Within r²SCAN, LaPtAuAl2 (space group P4/nmm) is found to have a shortest Pt–Al bond length of 2.48 Å, a shortest Au–Al bond length of 2.62 Å and a shortest La–Pt bond length of 3.36 Å.
Within r²SCAN, Y5Ga2B8 (space group P4/mbm) is found to have a d_NN(B–B) of 1.76 Å, a d_NN(Ga–Ga) of 2.39 Å and a shortest Y–B bond length of 2.64 Å.
Within r²SCAN, Ti3Nb2Pd (space group P4/mmm) is found to have a shortest Ti–Pd bond length of 2.77 Å and a shortest Ti–Nb bond length of 2.80 Å.
Cs2O12U3W (space group C2/m) was studied in r²SCAN+U, where its shortest W–O bond length equals 1.91 Å, its shortest U–O bond length equals 2.05 Å and its shortest Cs–O bond length equals 3.34 Å.
CrNi6V (space group Amm2) was studied in r²SCAN, where its shortest V–Ni bond length equals 2.42 Å, its shortest Cr–Ni bond length equals 2.47 Å and its d_NN(Ni–Ni) equals 2.48 Å.
Cu3NiZn2 (space group C2/m) was studied in r²SCAN, where its shortest Cu–Zn bond length equals 2.51 Å, its d_NN(Cu–Cu) equals 2.52 Å and its shortest Ni–Zn bond length equals 2.52 Å.
Within r²SCAN+rVV10, AsCsZn (space group P-6m2) is found to have a shortest Zn–As bond length of 2.44 Å and a shortest Cs–Zn bond length of 3.80 Å.
Within r²SCAN+rVV10, C14H14ClNO4 (space group Cc) is found to have a shortest H–N bond length of 1.03 Å, a shortest C–H bond length of 1.08 Å, a shortest C–O bond length of 1.21 Å, a shortest C–N bond length of 1.32 Å, a d_NN(C–C) of 1.39 Å and a shortest C–Cl bond length of 1.74 Å.
BaGaPt2 (space group P63/mmc) was studied in r²SCAN, where its shortest Pt–Ga bond length equals 2.60 Å and its shortest Ba–Pt bond length equals 3.29 Å.
Au3Pt (space group R-3m) was studied in r²SCAN, where its d_NN(Au–Au) equals 2.86 Å and its shortest Pt–Au bond length equals 2.86 Å.
Within r²SCAN, Ca4N2Sn3Sr3 (space group Cmmm) is found to have a shortest Ca–N bond length of 2.24 Å, a shortest Sr–N bond length of 2.61 Å, a d_NN(Sn–Sn) of 3.11 Å and a shortest Sr–Sn bond length of 3.48 Å.
Within r²SCAN, Fe4MnPd15 (space group P4/mmm) is found to have a shortest Fe–Pd bond length of 2.69 Å, a d_NN(Pd–Pd) of 2.72 Å and a shortest Mn–Pd bond length of 2.73 Å.
Within r²SCAN, AlCu6Si (space group P4/mmm) is found to have a d_NN(Cu–Cu) of 2.53 Å, a shortest Cu–Si bond length of 2.53 Å and a shortest Cu–Al bond length of 2.56 Å.
Au3Ge4La2Mn (space group P-4m2) was studied in r²SCAN, where its shortest Au–Ge bond length equals 2.54 Å, its shortest Mn–Ge bond length equals 2.62 Å and its shortest La–Au bond length equals 3.36 Å.
Within r²SCAN+rVV10, C20H20Cl2N4PtS4 (space group P-1) is found to have a shortest N–H bond length of 1.04 Å, a shortest H–C bond length of 1.08 Å, a shortest N–C bond length of 1.35 Å, a shortest C–S bond length of 1.71 Å, a shortest H–Cl bond length of 2.09 Å and a shortest Pt–S bond length of 2.32 Å.
CoIrSe6 (space group P-1) was studied in r²SCAN, where its shortest Co–Se bond length equals 2.34 Å and its shortest Ir–Se bond length equals 2.47 Å.
Within r²SCAN, Y6As2P3Se (space group C2/m) is found to have a shortest Y–P bond length of 2.80 Å, a shortest Y–As bond length of 2.88 Å and a shortest Y–Se bond length of 2.94 Å.
Within r²SCAN, CuIrMgTi (space group F-43m) is found to have a shortest Mg–Cu bond length of 2.66 Å and a shortest Ti–Ir bond length of 2.66 Å.
Rb2LaCeSe4 (space group P2/m) was studied in r²SCAN+rVV10, where its shortest Ce–Se bond length equals 3.00 Å, its shortest La–Se bond length equals 3.02 Å and its shortest Rb–Se bond length equals 3.45 Å.
C20H38N2O8 (space group P-1) was studied in r²SCAN+rVV10, where its shortest C–H bond length equals 1.09 Å, its shortest C–O bond length equals 1.24 Å and its shortest C–N bond length equals 1.35 Å.
Rh2SnY (space group P63/mmc) was studied in r²SCAN, where its shortest Rh–Sn bond length equals 2.68 Å and its shortest Y–Rh bond length equals 2.98 Å.
ahlfeldite (NiSeO3·2H2O) was studied in r²SCAN+U, where its shortest H–O bond length equals 0.97 Å, its shortest Se–O bond length equals 1.70 Å and its shortest Ni–O bond length equals 2.01 Å.
Within r²SCAN, PPrS4 (space group I41/acd) is found to have a shortest P–S bond length of 2.04 Å and a shortest Pr–S bond length of 2.93 Å.
Within r²SCAN, PdRh9Ti2 (space group P4/mmm) is found to have a shortest Ti–Rh bond length of 2.68 Å, a d_NN(Rh–Rh) of 2.69 Å and a shortest Rh–Pd bond length of 2.70 Å.
AlAu3BaGa (space group Cmcm) was studied in r²SCAN, where its shortest Au–Al bond length equals 2.47 Å, its shortest Au–Ga bond length equals 2.50 Å and its shortest Ba–Au bond length equals 3.33 Å.
Within r²SCAN, NiPd14Cu (space group Amm2) is found to have a shortest Ni–Pd bond length of 2.63 Å, a shortest Pd–Cu bond length of 2.66 Å and a d_NN(Pd–Pd) of 2.71 Å.
Bi2O12PdSe4 (space group P21/c) was studied in r²SCAN, where its shortest Se–O bond length equals 1.69 Å, its shortest Pd–O bond length equals 2.01 Å and its shortest Bi–O bond length equals 2.27 Å.
Within r²SCAN, Ca3Ga4 (space group Immm) is found to have a d_NN(Ga–Ga) of 2.46 Å and a shortest Ca–Ga bond length of 3.11 Å.
As2Co2O8Ra (space group R-3) was studied in r²SCAN+U, where its shortest As–O bond length equals 1.66 Å, its shortest Co–O bond length equals 2.08 Å and its shortest Ra–O bond length equals 2.97 Å.
Within r²SCAN+rVV10, O4PtS (space group Ibam) is found to have a shortest S–O bond length of 1.49 Å and a shortest Pt–O bond length of 2.03 Å.
Within r²SCAN, CaIn2Ga2 (space group I4/mmm) is found to have a d_NN(Ga–Ga) of 2.43 Å, a shortest In–Ga bond length of 2.80 Å and a shortest Ca–Ga bond length of 3.47 Å.
Within r²SCAN, Al8Mn4Tb (space group I4/mmm) is found to have a d_NN(Mn–Mn) of 2.54 Å, a shortest Mn–Al bond length of 2.57 Å and a shortest Tb–Al bond length of 3.05 Å.